{"formula": "InAlSe3", "case": "sheet", "xc": "LDA", "remark": "doubtful", "valence band maximum below the vacuum level [eV]": 6.38}